Simulation summary

Within HSE06@PBE, cubic hafnium(IV) oxide is found to have a calculated band gap of 5.60 eV. When HfO2 (phase not stated) is measured, the band gap is 5.8 eV (approximate).

ordered W$_{0.5}$Mo$_{0.5}$O$_{3}$ [P4/n, tetragonal] was studied in revPBE (remark: doubtful: it includes the strain energy of another functional's geometry), where its formation energy equals -1.91 eV per atom.